gaseous SnCl3(dmae), dmae: 2-dimethylaminoethoxo by PBE0-D3(BJ) -> dipole moment 7.44 D, HOMO energy -8.23 eV, theoretical HOMO-LUMO gap 6.15 eV, zero-point energy 393.9 kJ/mol, standard entropy at 298 K 486 J/(mol K), harmonic wavenumber of the strongest infrared band 366 cm-1
rutile SnO2 [P42/mnm], Ti on Sn's site, with the pure elements as reservoirs by r2SCAN with HSE06 band edges (remark: not checked against measurements) -> formation energy with Fermi level in mid gap -4.01 eV, most stable charge with Fermi level in mid gap 0.00 e